HfPt4S4Se6 (Cm), sheet, 1 layer; HISS+SOC; calculated smallest direct gap: 1.797 eV
CsLiCu2Br4 (I222), (010) surface, 12.5 Å film; GGA-PBEsol; calculated smallest direct gap: 2.510 eV
Ga3P2As (C2/m); HSE06; calculated smallest direct gap: 1.662 eV
SrScAgSeTe2 (Cmcm), (1 1 0) surface plane, 8.1 Å thin film; HSE06; calculated smallest direct gap: 2.168 eV
CuCd2GaS4 (Cm); HSE06; calculated smallest direct gap: 1.114 eV
Mg2CdHgSe4 (Cm), (0 1 0) surface plane, 6.4 Å thin film; GGA-PBEsol; calculated smallest direct gap: 1.779 eV
Ga3AlBAs5 (Cm), (0 1 0) surface plane, 7.7 Å thin film; sX-LDA; calculated smallest direct gap: 1.333 eV
Sb2Te3 (P-3m1); HISS; calculated smallest direct gap: 0.703 eV